compound  functional  remark  forward activation barrier from the adsorbed reactant [eV]
the reaction Al(CH3)3F* → Al(CH3)2F* + CH3* on Mo(321)  optB88-vdW//rev-vdW-DF2  the same calculation in rev-vdW-DF2 missed its lab check; a bond is so stretched that an adsorbate may be little more than its pieces; the barrier may be far too high, as the path may not begin at the reactant's lowest pose; the path may not begin at the reactant's pose  0.32
CH2N(a) → HCN(a) + H(a) on the Ru(10-15) facet  optB88-vdW//rev-vdW-DF2  the same calculation in rev-vdW-DF2 missed its lab check  0.29